Simulation summary

Hf2Fe5GeB2 [P4/mbm] | r2SCAN | plasma frequency 1.80 eV | rms Fermi velocity 1.75 ×10⁵ m/s | resistivity times mean free path 32.4 ×10⁻¹⁶ Ω m² | lowest plasma frequency 1.40 eV | highest plasma frequency 2.40 eV | resistivity times mean free path along best axis 22.5 ×10⁻¹⁶ Ω m²
ErPdSb [F-43m] | r2SCAN | electrons per atom (filled shells, Sb 5p) 3.7 | band centre from the valence band top (filled shells, Sb 5p) -3.36 eV
intermetallic Ta$_{5}$Cr [C2/m] | r2SCAN | resistivity times mean free path along worst axis 12.9 ×10⁻¹⁶ Ω m²
HgMn$_{5}$Cl$_{12}$ (mercury manganese chloride) [C2/m] | HSE06 | theoretical band gap 3.72 eV
Ba$_{2}$YPuO$_{6}$ (barium yttrium plutonium oxide) [I4/m] | r2SCAN+U | mean Bader charge (Ba) 1.57 e | mean Bader charge (Y) 2.21 e | mean Bader charge (Pu) 2.57 e | mean Bader charge (O) -1.32 e
intermetallic Nb$_{5}$W$_{4}$Al [P4/mmm] | r2SCAN | interband ε2 (3 eV) 19 | interband ε2 (5 eV) 22
Pb2PdBr6 [P21/c] | HSE06 | theoretical least direct gap 2.52 eV | theoretical band gap with spin-orbit coupling 2.35 eV | theoretical least direct gap with spin-orbit coupling 2.47 eV
C$_{10}$H$_{10}$Cl$_{2}$HgN$_{6}$O$_{2}$ [P$\bar{1}$] | r2SCAN+rVV10 | mean electron mass 10.00 electron masses
FrFeF$_{3}$ (francium iron fluoride) [C2/m] | r2SCAN+U shifted to the HSE06 gap | refractive index at long wavelengths 1.61 | electronic permittivity 2.59 | refractive index at 589 nm 1.62 | birefringence at long wavelengths 0.017 | birefringence at 589 nm 0.020 | Abbe number 60
SrCu2Ga [R-3m] | r2SCAN | energy of formation -0.28 eV per atom
PrCoSi (praseodymium cobalt silicide) [P4/nmm] | r2SCAN | unscreened plasma energy of free electrons 2.28 eV | lowest plasmon 15.16 eV | sunlight absorbed by an opaque piece 49 % | daylight through a 10 nm film 29 % | mean interband ε2 from 800 to 2500 nm 29
Na$_{10}$Co$_{4}$O$_{9}$ (sodium cobalt oxide) [P$\bar{1}$] | r2SCAN+U | gap slope with pressure 44.3 meV/GPa | theoretical gap slope with log volume -2.47 eV | theoretical least direct gap slope with log volume -2.28 eV | log moment slope with log volume 0.06 | hydrostatic bulk modulus 55.8 GPa
Rh4GeSi3 [Pm] | r2SCAN | resistivity times mean free path along worst axis 90.3 ×10⁻¹⁶ Ω m²
La3Ni2Si3 [Cmcm] | r2SCAN | elastic constant (C11) 138 GPa | elastic constant (C12) 58.6 GPa | elastic constant (C13) 52.6 GPa | elastic constant (C22) 126 GPa | elastic constant (C23) 52.2 GPa | elastic constant (C33) 136 GPa
intermetallic Sr$_{2}$AgZn$_{4}$Ga$_{3}$ [P$\bar{4}$m2] | r2SCAN | reflectance (450 nm) 56 % | reflectance (550 nm) 65 % | reflectance (633 nm) 61 % | reflectance (650 nm) 60 %
intermetallic Hf$_{6}$CuIn$_{2}$ [P$\bar{6}$2m] | r2SCAN | reflectance (450 nm) 48 % | reflectance (550 nm) 56 % | reflectance (633 nm) 56 % | reflectance (650 nm) 55 %
Cl$_{2}$Pb$_{3}$Se$_{2}$ [C2/m] | r2SCAN+rVV10 shifted to the HSE06 gap | theoretical onset above band gap 0.06 eV | onset of direct absorption at 10 per μm 2.53 eV | direct absorption at 589 nm 1.8 per μm | efficiency of an ideal solar cell 0.5 μm thick by direct absorption 23.2 %
BaLaTi$_{2}$O$_{5}$ (barium lanthanum titanium oxide) [P4/mmm] | r2SCAN+U | bulk modulus 154 GPa
intermetallic CaAu$_{4}$Zn$_{2}$Al [R$\bar{3}$m] | r2SCAN | interband ε2 (3 eV) 8.1 | interband ε2 (5 eV) 4.2
6H-CSi [P6$_{3}$mc] | r2SCAN | gap slope with pressure -0.1 meV/GPa | theoretical gap slope with log volume 0.02 eV | theoretical least direct gap slope with log volume -0.22 eV | hydrostatic bulk modulus 228 GPa [observed: bulk modulus 215 GPa (6H, single crystal); CSi (6H, P63mc): pressure slope of the gap 2 meV/GPa (29 K, indirect, N-doped, up to 5 GPa)]
BLiSi [F$\bar{4}$3m] | r2SCAN | volume 10.4 Å³ per atom
BaMg2V2O8 [I41/acd] | HSE06 | theoretical least direct gap 5.27 eV | theoretical band gap with spin-orbit coupling 5.22 eV
Sr4YTi3O12 [Im-3m] | r2SCAN | field gradient Vzz (Sr) 2.01 ×10²¹ V/m² | field gradient's asymmetry (Sr) 0.00 | quadrupole coupling size (Sr) 14.8 MHz | highest NQR line (Sr) 2.47 MHz | field gradient Vzz (Y) 0.00 ×10²¹ V/m² | field gradient Vzz (Ti) -9.21 ×10²¹ V/m²
Ba$_{2}$AuGe (barium gold germanide) [P2$_{1}$/m] | r2SCAN | unscreened plasma energy of free electrons 2.24 eV | least unscreened plasma energy over polarisations 1.50 eV | lowest plasmon 9.47 eV | sunlight absorbed by an opaque piece 56 % | daylight through a 10 nm film 39 % | width of hyperbolic range 0.04 eV